DFT results

Ga3 Si3 Y10 in P-62m was studied in r²SCAN+rVV10, where its density equals 4.83 g/cm³, its energy above competing phases equals 12 meV/atom, its cohesive energy equals 4.89 eV/atom and its states at Fermi level equals 0.45 per eV per atom. N16 Pa15 Ti1 in Im-3m was studied in r²SCAN, where its density equals 13.12 g/cm³, its energy above competing phases equals 39 meV/atom, its cohesive energy equals 7.24 eV/atom and its states at Fermi level equals 0.54 per eV per atom. Ca2 Cu17 in R-3m was studied in r²SCAN, where its density equals 7.50 g/cm³, its energy above competing phases equals 12 meV/atom, its cohesive energy equals 3.76 eV/atom and its states at Fermi level equals 0.31 per eV per atom. Ca2 Ga1 Ni16 in R3m was studied in r²SCAN, where its density equals 7.63 g/cm³, its energy above competing phases equals 29 meV/atom, its cohesive energy equals 4.37 eV/atom and its states at Fermi level equals 1.02 per eV per atom. Within vdW-DF3-opt2, Bi2 Pb2 Te5 in P-3m1 is found to have a density of 7.74 g/cm³, an energy above competing phases of 62 meV/atom and a states at Fermi level of 0.08 per eV per atom. Measurements on Bi2 Pb2 Te5 (Pb2Bi2Se5 type, P-3m1) find a density of 8.1 g/cm³ (film, from lattice parameters, electron diffraction). Within r²SCAN, MnFe14Si in Cmmm is found to have a density of 7.66 g/cm³, an energy above competing phases of 37 meV/atom, a cohesive energy of 4.61 eV/atom and a states at Fermi level of 0.62 per eV per atom. Bi1 Na1 O2 in C2/c was studied in r²SCAN, where its density equals 7.07 g/cm³, its energy above competing phases equals -19 meV/atom and its cohesive energy equals 3.74 eV/atom. Ca1 H1 I1 S1 in P63mc was studied in r²SCAN+rVV10, where its density equals 3.08 g/cm³, its energy above competing phases equals 15 meV/atom and its cohesive energy equals 3.63 eV/atom. lead disulfide in I4/mcm was studied in r²SCAN+rVV10, where its density equals 6.42 g/cm³, its energy above competing phases equals 27 meV/atom and its cohesive energy equals 3.51 eV/atom. Ca1 La1 N4 in P4/mmm was studied in r²SCAN, where its density equals 4.70 g/cm³, its energy above competing phases equals 59 meV/atom, its cohesive energy equals 4.98 eV/atom and its states at Fermi level equals 0.44 per eV per atom. Au3 Bi5 Na2 in Ibam was studied in r²SCAN+rVV10, where its density equals 9.75 g/cm³, its cohesive energy equals 2.71 eV/atom and its states at Fermi level equals 0.43 per eV per atom. UTcIr2 in P4/mmm was studied in r²SCAN, where its density equals 18.51 g/cm³, its energy above competing phases equals -51 meV/atom, its cohesive energy equals 7.08 eV/atom and its states at Fermi level equals 0.64 per eV per atom. Y16Hf15AsO56 in R-3m was studied in r²SCAN, where its density equals 7.40 g/cm³, its energy above competing phases equals 55 meV/atom and its cohesive energy equals 7.41 eV/atom. Within GGA-PBEsol, Ge2 Ru1 in C2/m is found to have a density of 8.90 g/cm³, an energy above competing phases of 12 meV/atom and a states at Fermi level of 0.23 per eV per atom. Within r²SCAN, Al2 Mn1 in Immm is found to have a density of 4.33 g/cm³, an energy above competing phases of 39 meV/atom, a cohesive energy of 3.70 eV/atom and a states at Fermi level of 0.49 per eV per atom. Within r²SCAN+rVV10, strontium selenogallate in Cccm is found to have a density of 4.85 g/cm³, an energy above competing phases of 5 meV/atom and a cohesive energy of 3.92 eV/atom. Within r²SCAN+rVV10, K3 O6 Rb1 Se2 in P-3 is found to have a density of 3.27 g/cm³, an energy above competing phases of 14 meV/atom and a cohesive energy of 3.81 eV/atom. Within r²SCAN, disodium dichromate in P-1 is found to have a density of 2.78 g/cm³, an energy above competing phases of -15 meV/atom and a cohesive energy of 4.59 eV/atom. In the lab, it shows a density of 2.52 g/cm³ (286 K) and a cohesive energy of 4730.6 kJ/mol (298 K). Within r²SCAN, Co4 Cu1 Ti3 in P4/mmm is found to have a density of 7.22 g/cm³, an energy above competing phases of 33 meV/atom, a cohesive energy of 4.88 eV/atom and a states at Fermi level of 0.43 per eV per atom. Li1 Rb1 Te1 in P4/nmm was studied in r²SCAN, where its density equals 3.74 g/cm³, its energy above competing phases equals -54 meV/atom and its cohesive energy equals 2.79 eV/atom. Within r²SCAN+rVV10, Si2(CN2)N2 in C2 is found to have a density of 2.32 g/cm³ and a cohesive energy of 6.03 eV/atom. La4 O1 Zn2 in Fd-3m was studied in r²SCAN+rVV10, where its density equals 6.73 g/cm³, its energy above competing phases equals 25 meV/atom, its cohesive energy equals 4.36 eV/atom and its states at Fermi level equals 0.46 per eV per atom. Within r²SCAN+rVV10, Ba1 Ga1 La1 O4 in P212121 is found to have a density of 6.39 g/cm³, an energy above competing phases of -22 meV/atom and a cohesive energy of 6.01 eV/atom. Bi5 I1 Sr8 in I-4 was studied in r²SCAN+rVV10, where its density equals 5.98 g/cm³, its energy above competing phases equals -31 meV/atom and its cohesive energy equals 3.38 eV/atom.